Within rev-vdW-DF2, loss of one H atom from adsorbed CH3C(CH2)NCH to the surface, forming CH3C(CH)NCH* and H*, on Si-terminated CoSi2(111) (remark: not checked against measurements) is found to have a Δ_rE for separately adsorbed species of -0.21 eV.

Within r2SCAN+rVV10//rev-vdW-DF2, the reaction MoO2(acac)2* → MoO2(CH3C(O)CC(CH3)O)(acac)* + H* on Mo(110) (acac: acetylacetonate) (remark: this method puts whole depositions too far uphill; close to its periodic image, so may depend on the cell's size) is found to have a Δ_rE for separately adsorbed species of -1.36 eV.